WRu6Si5 (Cmmm)
functional: PET-OMat-S (machine-learned potential)
G_VRH: 63.18 GPa
Hill Young's modulus EH: 174.4 GPa
VRH Poisson's ratio: 0.381
vL (polycrystal): 5.792 km s⁻¹
aggregate shear-wave velocity VS: 2.543 km s⁻¹
Debye temperature from elastic wave velocities: 361.8 K